{"formula": "free-standing (100)-oriented anatase TiO2 film (I41/amd, 8 cation layers thick)", "case": "no adsorbates", "xc": "LDA on r2SCAN+rVV10 geometries", "remark": "not checked against measurements", "E_surf (mean of both faces) [J m-2]": 0.91, "vacuum-level difference ΔE_vac between the two sides (absolute value) [eV]": 0.00}
{"formula": "freestanding (110)-oriented monoclinic Hf0.5Zr0.5O2 (P21/c) thin film with a thickness of 8 cation layers", "case": "38 Å² in-plane cell with alternate Hf and Zr layers, 3 O removed and 3 NH substituted at each of the two surfaces", "xc": "LDA on r2SCAN+rVV10 geometries", "remark": "not checked against measurements", "E_surf (mean of both faces, relative to the crystal and free NH3 and H2O at 0 K) [J m-2]": 2.92, "energy with respect to the bulk monoclinic (P21/c) phase and isolated NH3 and H2O molecules at 0 K [meV per cation]": 869.3, "parent-crystal ΔE vs. bulk monoclinic (P21/c) [meV per cation]": 0.3, "energy per O-to-NH exchange on the clean film by reaction with NH3 and loss of H2O (products minus reactants) [eV]": 1.015}
{"formula": "slab model of the orthorhombic Pca21 ZrO2 (100) surface (free-standing, 6 cation layers)", "case": "top and bottom surfaces each with 2 adsorbed HCl per 26 Å² cell, polar direction c", "xc": "HSE06 on r2SCAN+rVV10 geometries", "remark": "not checked against measurements", "E_surf (mean of both faces, relative to the crystal and free HCl at 0 K) [J m-2]": -0.01, "E − E_ref (ref.: bulk monoclinic P21/c with isolated HCl at 0 K) [meV per cation]": 59.2, "parent-crystal ΔE vs. bulk monoclinic (P21/c) [meV per cation]": 62.7, "[E(slab + n HCl) − E(bare slab) − n E(HCl)]/n [eV]": -1.114}
{"formula": "freestanding (110)-oriented monoclinic HfO2 (P21/c) thin film with a thickness of 8 cation layers", "case": "surface cell: 2 × 1, adsorbates: none", "xc": "r2SCAN+rVV10", "remark": "not checked against measurements", "E_surf (mean of both faces) [J m-2]": 1.90, "energy with respect to the bulk monoclinic (P21/c) phase [meV per cation]": 561.5, "vacuum-level difference ΔE_vac between the two sides (absolute value) [eV]": 0.00}
{"formula": "unsupported ZnO(110) film (NaCl structure, Fm-3m, 7 cation layers)", "case": "no adsorbates", "xc": "one-shot HSE06 on r2SCAN+rVV10 orbitals and geometries", "remark": "not checked against measurements; it may have no barrier to the lower form; only metastable", "E_surf (mean of both faces) [J m-2]": 1.65, "relative energy (bulk P63mc wurtzite taken as zero) [meV per cation]": 632.9}
{"formula": "ScSi", "sg": "Cmcm", "case": "(111) surface, outer planes as cut: Si/Sc/Sc/Si at depths of 0.0/0.1/0.7/0.9 Å, axes: 4.0 × 9.9 × 3.7 Å", "xc": "rev-vdW-DF2", "remark": "not checked against measurements", "E_surf [J m-2]": 1.44}
{"formula": "unsupported 8-cation-layer slab model of the (110) surface of cubic fluorite CeO2 (Fm-3m)", "case": "1 × (O → 2 F) per face per cell, cell area 42 Å²", "xc": "r2SCAN on r2SCAN+rVV10 geometries", "remark": "not checked against measurements", "E_surf (mean of both faces, relative to the crystal and free HF and H2O at 0 K) [J m-2]": 0.34, "energy relative to the bulk cubic (fluorite, Fm-3m) phase and free HF and H2O at 0 K [meV per cation]": 110.6, "surface reaction energy for HF on the bare film, per O swapped for 2 F with H2O eliminated (negative if downhill) [eV]": -2.279, "vacuum-level difference ΔE_vac between the two sides (absolute value) [eV]": 0.00}
{"formula": "unsupported MgO(110) film (NaCl structure, Fm-3m, 10 cation layers)", "case": "2×2 slab, 2 NH replacing as many O per surface per 50 Å² cell", "xc": "PBEsol on r2SCAN+rVV10 geometries", "remark": "not checked against measurements", "E_surf (mean of both faces, relative to the crystal and free NH3 and H2O at 0 K) [J m-2]": 3.13, "energy relative to the bulk rock salt (Fm-3m) phase and free NH3 and H2O at 0 K [meV per cation]": 483.9, "energy per O-to-NH exchange on the clean film by reaction with NH3 and loss of H2O (products minus reactants) [eV]": 1.180}